DFT results

Task: estimate the r2SCAN meta-GGA result for the (001) surface of Ga3ZnTi2 (space group Cmmm, no. 65) (top layer half a layer of ZnGa2, then Ti2Ga).
Answer: WF 4.33 eV

Q: What does HSE06 hybrid DFT give for a Hf substitutional on Y (HfY) in cubic Y2O3?
A: The total magnetization for charge state q = +1 is 0 μ_B, the total magnetization for charge state q = 0 is 1 μ_B and the total magnetization for charge state q = -1 is 0 μ_B.

Q: What does r²SCAN+rVV10 give for a neutral Ag vacancy in AgScP2S6 (space group P-31c) (Ag-rich)?
A: The formation energy is 1.22 eV.

Task: estimate the r2SCAN meta-GGA result for the (10-10) surface of La2Si3O9 (space group P63/m) (ending in 2 O over 2 O and 2 La).
Answer: calculated forbidden gap width at the crystal surface 4.25 eV